The reaction O-H* + AlMe2Cl → O-AlMeCl* + CH4 (first ligand exchange) on a-HfO<sub>2</sub> (6.7 OH/nm²) (calculated in a cell of 1.19 square nanometers) was studied in HSE06-D3(BJ)//r²SCAN+rVV10 (remark: not checked against measurements; one patch of a glass that a learned potential made; other bonds change too), where its reaction energy after byproduct desorption, relative to the separated reactants equals -3.34 eV, its E(adsorbed products before desorption) − E(separated reactants) equals -3.61 eV and its energy required to desorb the gaseous product equals 0.27 eV. the breakdown of adsorbed Al(CH<sub>3</sub>CH(CH<sub>2</sub>)CH<sub>3</sub>)2Cl into surface-bound Al(CH<sub>3</sub>CH(CH<sub>2</sub>)CH<sub>3</sub>)Cl and CH<sub>3</sub>CH(CH<sub>2</sub>)CH<sub>3</sub> fragments on the aluminum-terminated (10-11) face of Ni<sub>2</sub>Al<sub>3</sub> was studied in RPBE//rev-vdW-DF2 (remark: this method puts whole depositions too far uphill), where its energy change of the surface reaction, each species adsorbed on its own equals -0.59 eV. the dissociation of adsorbed HCOOH into adsorbed CHOH and O on Ru(10-15) at an EtCp precoverage of 1.8 nm⁻² (1.69 nm² of surface per periodic cell) was studied in optB88-vdW//rev-vdW-DF2 (remark: not checked against measurements; an adsorbed state may be short-lived), where its energy change of the surface reaction, each species adsorbed on its own equals -0.81 eV. Within optB88-vdW//rev-vdW-DF2, the reaction Si2H6* → SiH3SiH2* + H* on Si-terminated tetragonal WSi2(112) precovered with 9.6 Si per nm² (1.24 nm² cell) (remark: not checked against measurements; the surface itself rearranges) is found to have an energy change of the surface reaction, each species adsorbed on its own of -0.65 eV. the reaction Rh(EtCp)(chd)* + O* → Rh(cyclo[CH2CHCHCHCHCH])(EtCp)* + OH* on Rh(100) (chd: 1,3-cyclohexadiene) was studied in optB88-vdW//rev-vdW-DF2 (remark: this method puts whole depositions too far uphill; an adsorbate's ring lies on the surface, and has nearly left its metal), where its energy change of the surface reaction, each species adsorbed on its own equals -3.36 eV. The etch step (*Ge)SiF3 + HF(g) + H2O(g) → *GeH + H2O(g) + SiF4(g) (HF breaking the last Si-Ge back bond, with H2O as the proton's relay) on Ge(111), with one H on each top Ge atom (1.25 nm² cell) was studied in rev-vdW-DF2//r²SCAN+rVV10 (remark: not checked against measurements; other bonds change too), where its reaction energy ΔE<sub>r</sub> (free reactants → free products) equals -0.92 eV, its ΔE<sub>rxn</sub> from isolated reactants to adsorbed products (before desorption) equals -1.30 eV and its E(both gaseous products desorbed) − E(both adsorbed) equals 0.38 eV. chlorine transfer from cyclo[C(CH<sub>2</sub>CH<sub>3</sub>)(SiCl<sub>3</sub>)CHCHCHCH]* to the Ni/Si-terminated NiSi(010) surface (axes b < a < c), giving cyclo[C(CH<sub>2</sub>CH<sub>3</sub>)(SiCl<sub>2</sub>)CHCHCHCH]* + Cl* was studied in optB88-vdW//rev-vdW-DF2 (remark: not checked against measurements), where its energy change of the surface reaction, each species adsorbed on its own equals -1.16 eV. the reaction Ta((CH3)3CN)(N(CH3)2)2(NH2)* + H* → Ta((CH3)3CN)(N(CH3)2)(NH2)* + HN(CH3)2* on N-terminated ε-TaN(10-11) was studied in optB88-vdW//rev-vdW-DF2 (remark: this method puts whole depositions too far uphill), where its energy change of the surface reaction, each species adsorbed on its own equals -0.01 eV. Within RPBE//rev-vdW-DF2, the reaction CH2CCH* → CH2* + CHC* on Hf/N-terminated HfN(100) (remark: not checked against measurements) is found to have an energy change of the surface reaction, each species adsorbed on its own of 0.87 eV. Within optB88-vdW//rev-vdW-DF2, the step Co(CH<sub>3</sub>N(CH<sub>2</sub>)CH<sub>2</sub>CH<sub>2</sub>N(CH<sub>3</sub>)CH<sub>3</sub>)* → Co* + CH<sub>3</sub>N(CH<sub>2</sub>)CH<sub>2</sub>CH<sub>2</sub>N(CH<sub>3</sub>)CH<sub>3</sub>* on the (110) face of CoSi<sub>2</sub>, Co/Si-terminated (remark: this method puts whole depositions too far uphill) is found to have an energy change of the surface reaction, each species adsorbed on its own of -0.63 eV. Within rev-vdW-DF2, the elementary step cyclo[C(CH<sub>3</sub>)(SiH)CHCHCHCH]* → (MeCp)* + SiH* on Si-terminated (021) ZrSi<sub>2</sub> in the c < a < b axis convention (remark: not checked against measurements) is found to have an energy change of the surface reaction, each species adsorbed on its own of -0.63 eV. Within RPBE//rev-vdW-DF2, the reaction HCOOH* → COOH* + H* on Ir(211) precovered with 1.6 (Cp) per nm² (1.82 nm² cell) (remark: not checked against measurements) is found to have an energy change of the surface reaction, each species adsorbed on its own of -1.15 eV. Within r²SCAN+rVV10//rev-vdW-DF2, the Zn(C<sub>2</sub>H<sub>5</sub>)F* fragmentation step giving ZnF* + C<sub>2</sub>H<sub>5</sub>* on an Pt(111) slab (remark: this method puts whole depositions too far uphill) is found to have an energy change of the surface reaction, each species adsorbed on its own of -1.24 eV. Within r²SCAN+rVV10, the reaction Si-H + HBr → Si-Br + H2 of one molecule with one Si-H bond in a-SiCN:H with 21 at.% H (modeled as Si<sub>46</sub>N<sub>32</sub>C<sub>26</sub>H<sub>28</sub>) (3 typical bonds, averaged) (remark: this method missed its lab check on reaction energies; the glass is a bond-switching model; this glass's gap and easiest reactions may be those of defects; many such bonds gave no path) is found to have a reaction energy (relative to the gas-phase molecule and pristine glass, by-product in the gas phase, negative if exothermic) of -0.68 eV. the Al(C<sub>2</sub>H<sub>5</sub>)<sub>2</sub>* + Ti(CH<sub>3</sub>)Cl<sub>3</sub>* → Al(C<sub>2</sub>H<sub>5</sub>)<sub>2</sub>Cl* + Ti(CH<sub>3</sub>)Cl<sub>2</sub>* step on the (110) surface of Al<sub>3</sub>Ti with Al termination was studied in RPBE//rev-vdW-DF2 (remark: this method puts whole depositions too far uphill), where its energy change of the surface reaction, each species adsorbed on its own equals 0.31 eV. Within optB88-vdW//rev-vdW-DF2, the dissociation of adsorbed H<sub>2</sub>O into adsorbed OH and H on Mo(110) at an EtCp precoverage of 2.3 nm⁻² (1.75 nm² of surface per periodic cell) (remark: not checked against measurements) is found to have an energy change of the surface reaction, each species adsorbed on its own of -1.58 eV. Within r²SCAN+rVV10//rev-vdW-DF2, the dissociation of adsorbed Si<sub>2</sub>H<sub>6</sub> into adsorbed SiH<sub>3</sub>SiH<sub>2</sub> and adsorbed H on the Si-terminated (011) surface of IrSi (b < a < c setting) precovered with 5.1 F per nm² (1.57 nm² of surface per periodic cell) (remark: not checked against measurements; an adsorbed state may be short-lived; it may split as it lands; a bond is so stretched that an adsorbate may be little more than its pieces) is found to have an energy change of the surface reaction, each species adsorbed on its own of -2.31 eV. CH<sub>3</sub>C* → CH<sub>2</sub>C* + H*, Al/Cu-terminated η2-CuAl(001), axes b < c < a was studied in optB88-vdW//rev-vdW-DF2 (remark: not checked against measurements), where its energy change of the surface reaction, each species adsorbed on its own equals 0.31 eV. Within rev-vdW-DF2, H transfer to the surface (SiH<sub>3</sub>Cl* → SiH<sub>2</sub>Cl* + H*) on the Si-terminated (112) slab of tetragonal MoSi<sub>2</sub> with a preadsorbed F layer of 16.9 atoms nm⁻² (1.24 nm² of surface per periodic cell) (remark: not checked against measurements; the surface itself rearranges; the layer rearranges into a higher form than its reference, and a lower one may exist; the layer has a lower arrangement that the search missed; may include a further rebuilding of the surface) is found to have an energy change of the surface reaction, each species adsorbed on its own of 1.03 eV. the elementary step Si<sub>3</sub>H<sub>8</sub>* → SiH<sub>3</sub>SiH<sub>2</sub>SiH<sub>2</sub>* + H* on NbSi<sub>2</sub>(10-12) (Si termination) with CH<sub>3</sub>O pre-adsorbed at 7.8 per nm² (1.53 nm² of surface per periodic cell) was studied in RPBE//rev-vdW-DF2 (remark: not checked against measurements; the surface itself rearranges; an adsorbed state may be short-lived; it may split as it lands; the layer rearranges into a higher form than its reference, and a lower one may exist), where its energy change of the surface reaction, each species adsorbed on its own equals 1.56 eV. Within RPBE//rev-vdW-DF2, the ring-opening step cyclo[C(CH<sub>3</sub>)(NCH<sub>3</sub>)N(CH<sub>3</sub>)Si]* -> SiC(CH<sub>3</sub>)(NCH<sub>3</sub>)<sub>2</sub>* on the Ni(111) surface (remark: not checked against measurements; a bond is so stretched that an adsorbate may be little more than its pieces) is found to have an energy change of the surface reaction, each species adsorbed on its own of 1.27 eV. Within optB88-vdW//rev-vdW-DF2, surface CHCCHCC splitting into CHCC and CHC, all adsorbed, on Al/Co-terminated CoAl(110) precovered with 6.6 O per nm² (0.91 nm² of surface per periodic cell) (remark: not checked against measurements; the layer rearranges into a higher form than its reference, and a lower one may exist) is found to have an energy change of the surface reaction, each species adsorbed on its own of -0.38 eV. Within RPBE//rev-vdW-DF2, the reaction Ti(N(CH3)2)3(Cp)* + H* → Ti(N(CH3)2)3* + CpH* on Si-terminated C49-TiSi2(021) (axes a < c < b) (remark: this method puts whole depositions too far uphill) is found to have an energy change of the surface reaction, each species adsorbed on its own of -0.11 eV. Within RPBE//r²SCAN+rVV10, the reaction O-H* + O-Al(NMe2)2* → (O)2Al(NMe2)* + HNMe2 (later ligand exchange; following O-H* + Al(NMe2)3 → O-Al(NMe2)2* + HNMe2; the grafted Al is bonded to one O and one OH of the surface) on a-SiO<sub>2</sub> (4.1 OH/nm²) (calculated in a cell of 1.45 square nanometers) (remark: not checked against measurements; may be largely strain; one patch of a glass that a learned potential made) is found to have an energy of the separated products relative to the initial state of 0.88 eV, a reaction energy to the adsorbed products, before desorption of -0.22 eV and an energy required to desorb the gaseous product of 1.10 eV.